When AgSnBr3 (P1, No. 1) is calculated with DFT (PBEsol), the harmonic average of the effective mass of holes over crystal directions is 0.824 m_0.
When Sr4Zn3HgAs4 (P1) is calculated with DFT (PBEsol) (remark: doubtful: the gap is so narrow that the bands may be inverted), the harmonic average of the effective mass of holes over crystal directions is 0.542 m_0.
We ran r2SCAN meta-GGA on Pb2CdSnTe4 (R3m, No. 160) and found that its harmonic average of the effective mass of holes over crystal directions is 0.243 m_0.
When Sr2CaWO6 (C2/m) is calculated with r2SCAN+rVV10, the harmonic average of the effective mass of holes over crystal directions is 3.048 m_0.
We ran r2SCAN+D3(BJ) on SiGeS2Se2 (P21) (remark: doubtful) and found that its harmonic average of the effective mass of holes over crystal directions is 2.123 m_0.
When YInSTe (R3m) is calculated with DFT (PBEsol), the harmonic average of the effective mass of holes over crystal directions is 0.231 m_0, the G_VRH is 16.66 GPa, the E_VRH is 42.93 GPa, the elastic stiffness c11 is 61.70 GPa and the elastic stiffness c12 is 22.51 GPa.
When LaLuTa2O8 (C2, No. 5) is calculated with r2SCAN+D3(BJ), the harmonic average of the effective mass of holes over crystal directions is 1.933 m_0.
When InGa5ScP7 (R3m, No. 160) is calculated with DFT (PBEsol), the harmonic average of the effective mass of holes over crystal directions is 0.370 m_0.
When LaPtBiO6 (P312) is calculated with DFT (PBEsol) (remark: doubtful), the harmonic average of the effective mass of holes over crystal directions is 1.890 m_0.
When MgZn4S3Te2 (Imm2, No. 44) is calculated with r2SCAN meta-GGA, the harmonic average of the effective mass of holes over crystal directions is 0.607 m_0.
We ran r2SCAN meta-GGA on CsVOBr4 (C2, No. 5) (remark: doubtful) and found that its harmonic average of the effective mass of holes over crystal directions is 2.991 m_0.
When Sr2PtO4 (Cmmm, No. 65) is calculated with DFT (PBEsol), the harmonic average of the effective mass of holes over crystal directions is 1.407 m_0, the G_VRH is 44.14 GPa, the E_VRH is 115.2 GPa, the Voigt-Reuss-Hill Poisson ratio ν_VRH is 0.304 and the longitudinal sound velocity vl (polycrystalline) is 5.034 km s⁻¹.
We ran r2SCAN meta-GGA on Na4CaSb2 (R-3m, No. 166) and found that its harmonic average of the effective mass of holes over crystal directions is 0.519 m_0.
When Sr2BiNbO6 (R-3, No. 148) is calculated with r2SCAN meta-GGA, the harmonic average of the effective mass of holes over crystal directions is 0.437 m_0.
We ran DFT-LDA on PdSe2Br2Cl4 (P-1, No. 2) and found that its harmonic average of the effective mass of holes over crystal directions is 1.528 m_0.
We ran DFT-LDA on SrPb4S5 (Immm, No. 71) and found that its harmonic average of the effective mass of holes over crystal directions is 0.175 m_0.
We ran TPSS on LiYSe2 (R3m) and found that its harmonic average of the effective mass of holes over crystal directions is 0.488 m_0.
We ran DFT-LDA on Ga2AsPS6Se2 (P1) and found that its harmonic average of the effective mass of holes over crystal directions is 0.817 m_0.
When KNaTa2O6 (Fm-3m, No. 225) is calculated with mBJ (remark: doubtful), the harmonic average of the effective mass of holes over crystal directions is 1.778 m_0.
When Ga3Al2AsSb4 (Imm2) is calculated with AM05 (remark: doubtful: the gap is so narrow that the bands may be inverted), the harmonic average of the effective mass of holes over crystal directions is 0.068 m_0.
We ran DFT (PBEsol) on NaSrP (P-62m, No. 189) (lattice parameters set to NaBaP values) and found that its harmonic average of the effective mass of holes over crystal directions is 0.278 m_0.
We ran DFT (PBEsol) on KLi2F3 (Immm, No. 71) and found that its harmonic average of the effective mass of holes over crystal directions is 2.312 m_0, its G_VRH is 27.49 GPa, its E_VRH is 69.94 GPa, its Voigt-Reuss-Hill Poisson ratio ν_VRH is 0.272 and its longitudinal sound velocity vl (polycrystalline) is 5.749 km s⁻¹.
When SrMgS2 (P4/mmm, No. 123) is calculated with r2SCAN+D4, the harmonic average of the effective mass of holes over crystal directions is 0.488 m_0.
When Sc2MgO4 (R3m, No. 160) is calculated with DFT (PBEsol), the harmonic average of the effective mass of holes over crystal directions is 1.014 m_0, the G_VRH is 60.43 GPa, the E_VRH is 159.9 GPa, the elastic stiffness c11 is 258.1 GPa and the elastic stiffness c12 is 155.8 GPa.